Simulation summary

Pt7Sn3 [#12] / PET-OMat-S (machine-learned potential) / energy of formation -0.35 eV per atom
ordered In0.2Ga0.8Sb [#44] / HSE06 / energy of formation -0.24 eV per atom
Zr2NbSi2 [#127] / PBEsol / energy of formation -0.93 eV per atom
MgSc3In2 [#164] / PET-OMAD-S (machine-learned potential) / energy of formation -0.39 eV per atom
RuNi2Al3 [#123] / PBEsol / energy of formation -0.68 eV per atom
PtCo8 [I4/mmm] / r²SCAN (remark: doubtful: it includes the strain energy of another functional's geometry) / energy of formation -0.03 eV per atom
TiW2NbO8 [#35] / LDA (remark: doubtful: it includes the strain energy of another functional's geometry) / energy of formation -2.80 eV per atom
InGa4P4As [#160] / r2SCAN+rVV10 / energy of formation -0.44 eV per atom
Nb3Ge [#63] / HSE06 / energy of formation -0.36 eV per atom
Ca3CdO2S2 [#25] / PBEsol / energy of formation -2.13 eV per atom
Hf2ZrNbN4 [#119] / PBEsol / energy of formation -1.72 eV per atom
Co3Cu [#123] / OFR2 (remark: doubtful: it includes the strain energy of another functional's geometry) / energy of formation 0.09 eV per atom
C14 HfFe2 [P63/mmc] / r2SCAN+rVV10 (remark: doubtful: it includes the strain energy of another functional's geometry) / energy of formation -0.25 eV per atom
Hf2SnSe5Te [Cm] / rVV10 / energy of formation -0.86 eV per atom
KRb4AuO2Te [#123] / PBEsol / energy of formation -1.04 eV per atom
Pb4ZnSnHg2Te8 [#12] / vdW-DF2 (remark: doubtful: it includes the strain energy of another functional's geometry) / energy of formation -0.17 eV per atom
pyrite-type PdSe2 / r²SCAN / energy of formation -0.29 eV per atom
LiYI4 [#10] / rev-vdW-DF2 / energy of formation -1.66 eV per atom
CuInO3 [#160] / r2SCAN+D4 / energy of formation -1.19 eV per atom
InGa3TeSe2S [#6] / r2SCAN+D3(BJ) / energy of formation -0.59 eV per atom
ZrICl [C2/m] / r2SCAN+rVV10 / energy of formation -1.66 eV per atom
La5TlSeS3 [#8] / BLYP (remark: doubtful: it includes the strain energy of another functional's geometry) / energy of formation -1.76 eV per atom
Rb2InBiI6 [R3] / r²SCAN / energy of formation -1.17 eV per atom
NbPdGa [#107] / PET-MAD-S 1.6 (machine-learned potential) / energy of formation -0.44 eV per atom
Rb4CdZnSn2 [#12] / r²SCAN / energy of formation -0.26 eV per atom
GdPd2Si3 [P6/mmm] / r²SCAN / energy of formation -0.59 eV per atom
KIO2F2 [Pca21] / vdW-DF (remark: doubtful: it includes the strain energy of another functional's geometry) / energy of formation -1.39 eV per atom [expt.: formation enthalpy -876.6 kJ/mol (single crystal, 298 K)]
Au2ZnSiSe4 [#31] / PET-OMat-S+D3(BJ) (machine-learned potential) / energy of formation -0.23 eV per atom
CuSn3O4 [#107] / r2SCAN+D3(BJ) / energy of formation -1.19 eV per atom
BeMg2SeS2 [Cm] / AM05 (remark: doubtful: it includes the strain energy of another functional's geometry) / energy of formation -1.07 eV per atom
Mg2Sc2Pd3Pt9 [#139] / HSE06 / energy of formation -0.91 eV per atom
TlTaF6 [#166] / r²SCAN (remark: doubtful: it includes the strain energy of another functional's geometry) / energy of formation -3.19 eV per atom